Computed values

According to r2SCAN with HSE06 band edges, the point defect H_i in CuGaO3SSr2 (No. 129) (in the growth that favours it most) has a formation energy with Fermi level in mid gap of 1.81 eV.

At the r2SCAN meta-GGA level, the (20-1) surface of VMo2S4 (C2/m) (ending in S over S and Mo) shows a moment within spheres of topmost atoms (Mo) of 0.39 μB and a moment within spheres of topmost atoms (V) of 2.12 μB.

At the r2SCAN+rVV10 level, the (010) surface of As3BiGa4 (No. 38) (terminated by half a plane of As over Ga) shows a surface energy of 0.76 J/m².

Measurements on TlI (Cmcm) find an ionisation energy of 5.6 eV (photoelectric emission). At the r2SCAN+rVV10 level, the (111) surface of orthorhombic thallium iodide (terminated by Tl over I, from the bulk band edges) shows an ionization potential of 5.63 eV.

According to r2SCAN with HSE06 band edges, the point defect V_C in Al3BC3 (No. 185) (site 6c at 0.33 0 0.02) (remark: further charges may be stable) has a transition level above valence band (+2/+1) of 1.30 eV, a transition level below conduction band (+2/+1) of 1.28 eV, a transition level above valence band (+1/0) of 1.80 eV, a transition level below conduction band (+1/0) of 0.77 eV, a transition level above valence band (0/-1) of 2.47 eV and a transition level below conduction band (0/-1) of 0.10 eV.

At the HSE06 hybrid DFT level, the (001) surface of gallium tantalate (No. 12) (terminated by O over O and GaO, from the bulk band edges) shows an electron affinity of 2.63 eV.

According to r2SCAN meta-GGA, the (001) surface of dinickel germanide (No. 62) (terminated by Ni over Ge) has an outer atoms move out from slab middle (Ni) of -0.24 Å.

According to r2SCAN+rVV10 with HSE06 band edges, the point defect V_Ba in Ba2GaGeN (No. 11) (site 2e at 0.19 0.25 0.38) has a transition level above valence band (0/-1) of 0.01 eV, a transition level below conduction band (0/-1) of 0.38 eV, a transition level above valence band (-1/-2) of 0.02 eV and a transition level below conduction band (-1/-2) of 0.36 eV.